Calculated properties

Calculations on a recoiling N atom in GaN in P63mc (wurtzite structure, bonded to 4 Ga, 192-atom cell at 0 K, kicked about 3° off the line of one of its bonds, away from that neighbour, 68° from pointing at a bonded neighbour, 107° from the c axis, on a line that passes 1.4 Å from the N atom 4.3 Å ahead) with r²SCAN molecular dynamics yield a maximum displacement of the primary knock-on atom after a recoil of 11.9 eV of 2.20 Å, a maximum displacement of the primary knock-on atom after a recoil of 14.3 eV of 3.13 Å, a maximum displacement of the primary knock-on atom after a recoil of 15.7 eV of 4.03 Å and a maximum displacement of the primary knock-on atom after a recoil of 17.2 eV of 4.76 Å. Calculations on a lattice Sb atom given an initial recoil energy in Sb₂Te₃ (tetradymite structure, primary knock-on atom coordinated by 6 Te, 140-atom simulation cell at 0 K with the r2SCAN+rVV10 lattice, Miller-Bravais recoil direction [-1 0.13 0.87 0.07], 18° from the nearest bond direction, straight-line path passing 0.9 Å from the Te atom 2.8 Å ahead) with r²SCAN molecular dynamics yield a maximum displacement of the primary knock-on atom after a recoil of 24.8 eV of 3.73 Å, a maximum displacement of the primary knock-on atom after a recoil of 29.7 eV of 4.02 Å, a maximum displacement of the primary knock-on atom after a recoil of 32.6 eV of 4.36 Å and a maximum displacement of the primary knock-on atom after a recoil of 35.7 eV of 4.97 Å.